Simulation summary

gaseous InMe(NMe3), name: methyl(trimethylamine)indium by ωB97M-V//ωB97X-D3(BJ) => weight of In-centered 5s orbitals in the vertical-ionization hole orbital 32 %, weight of C-centered 2p orbitals in the vertical-ionization hole orbital 29 %, weight of In-centered 5p orbitals in the vertical-ionization hole orbital 26 %, contribution from outside the free atoms' occupied shells to the orbital emptied by vertical ionisation 4 %, root-mean-square (RMS) radius of the orbital from which the electron is removed in vertical ionization 2.1 angstrom
gaseous InCl(NMe2), name: chloro(dimethylamido)indium by ωB97M-V//ωB97X-D3(BJ) => weight of In-centered 5s orbitals in the vertical-ionization hole orbital 47 %, weight of Cl-centered 3p orbitals in the vertical-ionization hole orbital 26 %, weight of In-centered 5p orbitals in the vertical-ionization hole orbital 13 %, weight of N-centered 2p orbitals in the vertical-ionization hole orbital 6 %, root-mean-square (RMS) radius of the orbital from which the electron is removed in vertical ionization 2.1 angstrom
gaseous In(NCO)2, name: bis(isocyanato)indium by ωB97M-V//ωB97X-D3(BJ) => weight of In-centered 5s orbitals in the vertical-ionization hole orbital 44 %, weight of N-centered 2p orbitals in the vertical-ionization hole orbital 20 %, weight of In-centered 5p orbitals in the vertical-ionization hole orbital 18 %, weight of O-centered 2p orbitals in the vertical-ionization hole orbital 8 %, contribution from outside the free atoms' occupied shells to the orbital emptied by vertical ionisation 4 %, root-mean-square (RMS) radius of the orbital from which the electron is removed in vertical ionization 2.1 angstrom
gaseous InCl2, name: indium dichloride by ωB97M-V//ωB97X-D3(BJ) => weight of In-centered 5s orbitals in the vertical-ionization hole orbital 43 %, weight of Cl-centered 3p orbitals in the vertical-ionization hole orbital 36 %, weight of In-centered 5p orbitals in the vertical-ionization hole orbital 16 %, contribution from outside the free atoms' occupied shells to the orbital emptied by vertical ionisation 5 %, root-mean-square (RMS) radius of the orbital from which the electron is removed in vertical ionization 2.0 angstrom